Calculated properties

crystal; space group; theory; density of states within about 0.2 eV of the Fermi level [states/eV per atom]; spin polarisation near the Fermi level [%]; largest spin moment on one atom [μB]
VWS2Se2; P3m1; PBE+D3(BJ); 0.256; -42.41; 0.757